Task: estimate the r2SCAN result for NaLaMgSb2 in P21/m.
Answer: mass per unit volume 4.60 g/cm³ and E_coh 3.32 eV per atom

Task: estimate the r2SCAN+rVV10 result for LaAuO2(SeO4) in P-1.
Answer: mass per unit volume 6.19 g/cm³ and E_coh 4.58 eV per atom

Q: What does r2SCAN+U give for La4Co2O9 in C2?
A: The mass per unit volume is 6.91 g/cm³ and the energy relative to competing phases is 73 meV/atom.

Q: What does PBE give for As2O3 in P4_2/mbc?
A: The mass per unit volume is 4.76 g/cm³, the energy relative to competing phases is 253 meV/atom and the E_coh is 4.01 eV per atom.
In the lab, As2O3 (amorphous) shows a density of 3738 kg/m³ (298 K). In the lab, As2O3 (phase not stated) shows a cohesive energy of 4.16 eV per atom (heats of formation).

Task: estimate the r2SCAN+rVV10 result for Cs3Ag3Bi2 in P-3m1.
Answer: mass per unit volume 5.89 g/cm³, energy relative to competing phases 183 meV/atom and E_coh 2.28 eV per atom

Q: What does r2SCAN give for Sc3Os in Pm-3n?
A: The mass per unit volume is 6.90 g/cm³, the E_coh is 5.06 eV per atom and the density of states at the Fermi energy is 1.23 per eV per atom.

Task: estimate the PBE result for hexagonal K3Bi in P6_3/mmc.
Answer: mass per unit volume 2.90 g/cm³, energy relative to competing phases -167 meV/atom, E_coh 1.67 eV per atom and density of states at the Fermi energy 0.02 per eV per atom
Experiment gives it a density of 2.98 g/cm³.

Q: What does r2SCAN give for LaNi2ZnSi in I4mm?
A: The mass per unit volume is 6.89 g/cm³, the E_coh is 4.41 eV per atom and the density of states at the Fermi energy is 0.804 per eV per atom.

Q: What does r2SCAN+U give for NiCrO3 in R3c?
A: The mass per unit volume is 5.58 g/cm³ and the density of states at the Fermi energy is 0.195 per eV per atom.

Task: estimate the r2SCAN+rVV10 result for HgTlSi5As3 in P3m1.
Answer: mass per unit volume 5.36 g/cm³, energy relative to competing phases 92 meV/atom, E_coh 3.62 eV per atom and density of states at the Fermi energy 0.11 per eV per atom

Q: What does r2SCAN give for Li4AgCl5 in I-4?
A: The mass per unit volume is 2.42 g/cm³, the energy relative to competing phases is 13 meV/atom and the E_coh is 3.34 eV per atom.

Q: What does r2SCAN give for Fe2F5 in P2/m?
A: The mass per unit volume is 4.30 g/cm³, the E_coh is 4.41 eV per atom and the density of states at the Fermi energy is 0.37 per eV per atom.

Task: estimate the r2SCAN result for Co8H in P-3m1.
Answer: mass per unit volume 9.00 g/cm³, E_coh 4.42 eV per atom and density of states at the Fermi energy 0.63 per eV per atom

Q: What does PBE give for TiV2Si4Sb2 in Cmcm?
A: The mass per unit volume is 5.89 g/cm³, the energy relative to competing phases is 74 meV/atom, the E_coh is 4.79 eV per atom and the density of states at the Fermi energy is 0.26 per eV per atom.

Q: What does r2SCAN+rVV10 give for RbPbCl3 in Pnma?
A: The mass per unit volume is 4.09 g/cm³, the energy relative to competing phases is 23 meV/atom and the E_coh is 3.37 eV per atom.

Task: estimate the r2SCAN result for Na2PdC2 in P-3m1.
Answer: mass per unit volume 3.27 g/cm³ and E_coh 4.33 eV per atom